DFT results

1. Hf2PaKN4 in R3m: r2SCAN modulus of rigidity 82 GPa, modulus of elasticity 207 GPa
2. FeCo3B2 in Fmm2: r2SCAN modulus of rigidity 131 GPa, modulus of elasticity 339 GPa
3. germanium(II) sulfide in Cmcm: r²SCAN+rVV10 modulus of rigidity 20 GPa, modulus of elasticity 49 GPa
4. Hf3Ti3C4Bi2 in P3m1: r2SCAN modulus of rigidity 84 GPa, modulus of elasticity 214 GPa
5. GeSi3C4 in Pmn21: r²SCAN+rVV10 modulus of rigidity 191 GPa, modulus of elasticity 444 GPa
6. Ti9PdO20 in I-4: r2SCAN modulus of rigidity 63 GPa, modulus of elasticity 169 GPa
7. ThLa22SrOTe47 in P1: r2SCAN modulus of rigidity 26 GPa, modulus of elasticity 67 GPa
8. Re2BiO6 in C2/c: r2SCAN modulus of rigidity 95 GPa, modulus of elasticity 239 GPa
9. Ac9BaGe2S8 in P4/nmm: r2SCAN modulus of rigidity 37 GPa, modulus of elasticity 93 GPa
10. Zn3Au6Cu6Pd in P4/mmm: r2SCAN modulus of rigidity 24 GPa, modulus of elasticity 69 GPa
11. ZrTl4Te4 in R-3: r²SCAN+rVV10 modulus of rigidity 8 GPa, modulus of elasticity 22 GPa
12. HAs3O8 in P1: r²SCAN+D4 modulus of rigidity 27 GPa, modulus of elasticity 63 GPa
13. B2S3 in Cc: r2SCAN modulus of rigidity 74 GPa, modulus of elasticity 172 GPa
14. HfTa2O3(PO4)2F2 in Pc: r²SCAN+rVV10 modulus of rigidity 54 GPa, modulus of elasticity 118 GPa
15. Ta2VSi2 in P4/mbm: LDA modulus of rigidity 134 GPa, modulus of elasticity 335 GPa
16. BeMgF4 in Ia-3d: r2SCAN modulus of rigidity 27 GPa, modulus of elasticity 74 GPa
17. Ti2Si in P6222: r2SCAN modulus of rigidity 107 GPa, modulus of elasticity 258 GPa
18. Ru4BaP3 in P4/mmm: r2SCAN modulus of rigidity 52 GPa, modulus of elasticity 136 GPa
19. Au6AlSe2 in C2: r2SCAN modulus of rigidity 24 GPa, modulus of elasticity 65 GPa
20. Na2KSbO4 in P2/c: PBEsol modulus of rigidity 43 GPa, modulus of elasticity 106 GPa
21. BeNaAsO4 in I-4: r2SCAN modulus of rigidity 41 GPa, modulus of elasticity 102 GPa
22. NdPrLi2Te4 in P2/m: r2SCAN modulus of rigidity 18 GPa, modulus of elasticity 46 GPa
23. Ta7RhGd8O32 in P1: r2SCAN modulus of rigidity 58 GPa, modulus of elasticity 151 GPa
24. WFeIr2 in Cmcm: r2SCAN modulus of rigidity 152 GPa, modulus of elasticity 389 GPa
25. W2TaB3 in Cmcm: r2SCAN modulus of rigidity 213 GPa, modulus of elasticity 528 GPa
26. Sc2GeTe in Cmcm: r2SCAN modulus of rigidity 39 GPa, modulus of elasticity 98 GPa
27. Al3ZnCuNa2Si2 in Imm2: r2SCAN modulus of rigidity 36 GPa, modulus of elasticity 88.1 GPa
28. Ga3Lu in P63/mmc: r2SCAN modulus of rigidity 43 GPa, modulus of elasticity 109 GPa
29. Fe3Co2As4 in Cm: r2SCAN modulus of rigidity 34 GPa, modulus of elasticity 90 GPa
30. KMo2O5 in P2/m: r2SCAN modulus of rigidity 123 GPa, modulus of elasticity 304 GPa
31. SnTe5 in P2/m: r²SCAN+rVV10 modulus of rigidity 12 GPa, modulus of elasticity 33 GPa
32. palladium(IV) oxide in Pa-3: r2SCAN modulus of rigidity 119 GPa, modulus of elasticity 306 GPa